Calculated properties

Within PBE0-D3(BJ)/SMD//B3LYP-D4 with 12 explicit outer waters, the dissociation of aqueous C₂H₄N₃⁺ into H⁺ and C₂H₃N₃ (ligand, in any protonation state: 1,2,3-triazole) (remark: the method's mean absolute error on like measurements is 1.6 log units) is found to have an acid dissociation exponent at 25 °C of 0.0.
Within PBE0-D3(BJ)/SMD//B3LYP-D4 with 12 explicit outer waters, the proton dissociation step [MoO₂(H₂O)₄]^2+ <=> [MoO₂(OH)(H₂O)₃]^+ + H^+ in water (remark: the same calculation in ωB97M-V/SMD missed its lab check; the method's mean absolute error on like measurements is 2.2 log units) is found to have an acid dissociation exponent at 25 °C of -3.6.
the aqueous equilibrium [WOF5]⁻ + H2O ⇌ [WOF5(OH)]²⁻ + H⁺ was studied in r2SCAN-D4/SMD//B3LYP-D4 with no outer waters and a literature proton hydration energy (remark: the same calculation in ωB97M-V/SMD missed its lab check; the method's mean absolute error on like measurements is 4.0 log units), where its acid dissociation exponent at 25 °C equals 12.1.
the reaction [TiO(C₃H₂O₄)(H₂O)₃](aq) ⇌ [Ti(C₃H₂O₄)(OH)₃(H₂O)]⁻(aq) + H⁺(aq) (ligand, in any protonation state: malonate) was studied in ωB97M-V/SMD//B3LYP-D4 with 12 explicit outer waters (remark: this method missed its lab check; the method's mean absolute error on like measurements is 1.6 log units), where its acid dissociation exponent at 25 °C equals 3.0 and its standard Gibbs energy of reaction (ΔrG°) at 25 °C equals 17.2 kJ/mol.
the aqueous equilibrium [Co(C2H8N2)(H2O)4]²⁺ ⇌ [Co(C2H8N2)(OH)(H2O)2]⁺ + H2O + H⁺ (ligand, in any protonation state: ethylenediamine) was studied in r2SCAN-D4/SMD//B3LYP-D4 with no outer waters and a literature proton hydration energy (remark: the same calculation in ωB97M-V/SMD missed its lab check; the method's mean absolute error on like measurements is 4.0 log units), where its acid dissociation exponent at 25 °C equals 10.6.
the reaction [Pd(NO₃)(H₂O)₃]⁺(aq) ⇌ [Pd(NO₃)(OH)(H₂O)₂](aq) + H⁺(aq) (ligand, in any protonation state: nitrate) was studied in ωB97M-V/SMD//B3LYP-D4 with 12 explicit outer waters (remark: this method missed its lab check; the method's mean absolute error on like measurements is 1.6 log units), where its acid dissociation exponent at 25 °C equals 5.1 and its standard Gibbs energy of reaction (ΔrG°) at 25 °C equals 29.1 kJ/mol.
Within r2SCAN-D4/SMD//B3LYP-D4 with 12 explicit outer waters, the aqueous equilibrium HF ⇌ F⁻ + H⁺ (remark: the method's mean absolute error on like measurements is 2.0 log units) is found to have an acid dissociation exponent at 25 °C of 1.3.
Within ωB97M-V/SMD//B3LYP-D4 with no outer waters and a literature proton hydration energy, the reversible dissociation of C₂H₂O₄(aq) to C₂HO₄⁻(aq) and H⁺(aq) (ligand, in any protonation state: oxalate) (remark: this method missed its lab check; the method's mean absolute error on like measurements is 3.0 log units) is found to have an acid dissociation exponent at 25 °C of -2.0 and a standard Gibbs energy of reaction (ΔrG°) at 25 °C of -11.4 kJ/mol.